Computed values

Task: estimate the LAK result for a v_Te× center (site 2 of 4) in a sheet of Sb6SeTe8 (30-atom simulation cell).
Answer: E_vac − E_VBM 4.82 eV

Task: estimate the HSE06 hybrid DFT result for Cr substituting for Mn in MnBiVO5 in P1 (1 in 4).
Answer: ΔE_sub 0.03 eV

Q: What does r2SCANh give for HgGeF6 in R-3?
A: The theoretical max. energy gap near E_F is 4.553 eV and the theoretical HOMO-LUMO gap is 4.553 eV.

Q: What does GGA-PBEsol give for SrMgH4(010) surface in Cmc21 (19.9 Å thick)?
A: The E_vac − E_CBM is 2.27 eV.

Q: What does HSE06 hybrid DFT give for CsAuH3(100) surface in I4/mmm (6.2 Å thick)?
A: The theoretical smallest direct gap is 4.465 eV.

Q: What does MACE-MPA-0 (machine-learned potential) give for an As_P× center (site 2 of 3) in InGa6P3As4 in R3m (vs. pure elements, 42 atoms/cell)?
A: The defect formation energy is 0.17 eV.

Task: estimate the BLYP result for Ga substituting for Co in CdCo2F6 in P-31m (1 in 6).
Answer: theoretical HOMO-LUMO gap 0.000 eV

Q: What does PET-OMAD-S (machine-learned potential) give for the (11-20) surface of MgYPd4Sn2 in R-3m (9.2 Å film)?
A: The E_surf is 0.97 J/m².

Q: What does GGA-PBEsol give for the (001) surface of Ta6Mo in I4/mmm (11.5 Å film)?
A: The work function is 3.97 eV.

Task: estimate the GGA-PBEsol result for SrCa2Al(110) surface in P4mm (10.9 Å thick).
Answer: E_surf 0.56 J/m²

Task: estimate the optB88-vdW result for Ag8Cu(010) surface in P-1 (9.7 Å thick).
Answer: work function 4.33 eV

Task: estimate the HSE06 hybrid DFT result for La4Sc(110) surface in I4/mmm (7.7 Å thick).
Answer: mean density of states in a window of roughly ±0.2 eV centred on E_F 1.423 states/eV per atom

Task: estimate the r2SCAN+SOC result for HfRhGe(10-10) surface in P-62m (5.7 Å thick).
Answer: work function 4.06 eV

Q: What does HSE12 give for a v_Hf× center (site 3 of 3) in a sheet of ordered HfS0.5Se1.5 (36-atom simulation cell) (remark: doubtful)?
A: The E_vac − E_VBM is 6.31 eV.

Q: What does r2SCAN+rVV10 give for a v_Al× center (site 3 of 3) in TiRh4Al3 in P4/mmm (32-atom simulation cell)?
A: The mean density of states in a window of roughly ±0.4 eV centred on E_F is 0.339 states/eV per atom.

Task: estimate the r2SCAN meta-GGA result for Pd3NiSi4 in Pm.
Answer: mean density of states in a window of roughly ±0.4 eV centred on E_F 0.281 states/eV per atom

Task: estimate the r2SCAN meta-GGA result for a C_O center in NaPt3O4 in Pm-3n (1/16 substitution).
Answer: cell length a 5.709 Å, mean distance between the dopant and its 3 nearest neighbours 1.910 Å and relative change in mean atomic volume 0.476 %

Task: estimate the GGA-PBEsol result for an Y_Bi center (site 1 of 2) in rhombohedral BaBiO3 in R-3 (1/6 substitution).
Answer: ΔE_sub -6.22 eV

Q: What does r2SCAN meta-GGA give for Na substituting for Ca in CaHfPd6 in P4/mmm (1 in 4)?
A: The mean density of states in a window of roughly ±0.4 eV centred on E_F is 0.596 states/eV per atom.

Task: estimate the r2SCAN meta-GGA result for a S_Br× center in ScBi2S4Br in C2/m (48-atom simulation cell) (remark: doubtful: two programs disagree under PBEsol).
Answer: largest on-site spin moment 0.838 μ_B

Task: estimate the DFT-LDA result for the (110) surface of AuAgIn in I4mm (6.7 Å film) (remark: doubtful).
Answer: mean density of states in a window of roughly ±0.2 eV centred on E_F 0.372 states/eV per atom

Task: estimate the r2SCAN meta-GGA result for an O_S center (site 2 of 2) in Y4GaAsS2 in P2/m (1/8 substitution).
Answer: mean density of states in a window of roughly ±0.4 eV centred on E_F 0.295 states/eV per atom

Task: estimate the BEEF-vdW result for a H_i× center in LiCaUF8 in I-4 (33-atom simulation cell).
Answer: total spin magnetic moment of the cell 4.003 μ_B and largest on-site spin moment 1.430 μ_B

Task: estimate the r2SCAN meta-GGA result for a Zr_Ca center in CaCuIn2 in Cmcm (1/8 substitution).
Answer: ΔE_sub 1.12 eV